Computed values

r2SCAN ΔSCF on HSE06 geometries predicts that an O atom (bonded to 3 Al at 1.74 to 1.85 Å; 2.9 Å from the defect's centre; 1.3 Å into the amorphous Al2O3 from the interface at the N face (000-1) of Al0.25Ga0.75N) at an N dangling bond (backed by two Ga and one Al) with S in place of the N (charge 0; 0.6 Å into the Al0.25Ga0.75N from the interface at the N face (000-1) of Al0.25Ga0.75N) in a stack of Al2O3-on-Al0.25Ga0.75N heterostructure with (0001) substrate orientation (remark: atoms' shifts narrowly missed their lab check; one small model of the interface; the glass has partly ordered) has a XPS binding-energy shift of O 1s from the same atom's defect-free value of -0.20 eV.

HSE06 on r2SCAN geometries predicts that an O atom (of a hydroxyl; neighbours Zn at 1.99 Å (which has 3 O), In at 2.17 Å (6 O), In at 2.30 Å (6 O); H at 1.025 Å; 1.03 Å from the defect) at interstitial H (charge -1; as a hydroxyl; nearest metals Zn at 2.3 Å, Zn at 2.5 Å, In at 2.6 Å, In at 2.6 Å and In at 2.8 Å) in amorphous InZnO_x (In/Zn = 1/2) (remark: such values missed their lab check; a learned potential made the glass; it may ionize in a larger cell; metals trap two of the electrons, and in HSE06 such forms are almost never as stable as charge +1; includes a lasting rearrangement of the glass) has a ¹⁷O C_Q of -2.90 MHz and an electric field gradient asymmetry parameter of 0.31.